DFT results

F15 Fe4 Mn1 (No. 5); r²SCAN+U; largest atomic magnetic moment 4.08 Bohr magnetons; magnetic polarization J 0.00 T; magnetic energy difference ΔE = E_other − E_FM (lowest-energy other order) -103 meV per magnetic atom